Simulation summary

HSE (25% exact exchange in Si, 33% in Ge) defect energies in mass action gives gallium-doped silicon with a dopant concentration of 10^18.8 cm⁻³, grown at 1200 °C under a hydrogen partial pressure of 10^−0.5 bar a log10 of the hole concentration in cm⁻³ of 18.59, a common logarithm of the solubility per cubic centimeter of 20.06 and a supersaturation of the dopant of -0.588 eV.
G0W0@r2SCAN gives Na3 O6 Sc2 Y1 (C2/m) a min. E$_g$^dir (G0W0, r2SCAN start) of 7.12 eV and a minimum direct gap minus fundamental gap from G0W0 on top of r2SCAN of 0.13 eV.